DFT results

[r2SCAN+rVV10] isolated Au adatom at a close-packed step edge of Ag(100) (remark: this method missed its lab check on barriers): hopping barrier on the upper terrace = 0.631 eV, hopping barrier along the step's foot = 0.375 eV, barrier for descending the step by a hop, from its upper edge = 0.794 eV, Ehrlich-Schwoebel barrier by a hop (descent saddle less terrace saddle) = 0.229 eV, barrier for descending the step by exchange, from its upper edge = 0.498 eV, Ehrlich-Schwoebel barrier by exchange (descent saddle less terrace saddle) = -0.068 eV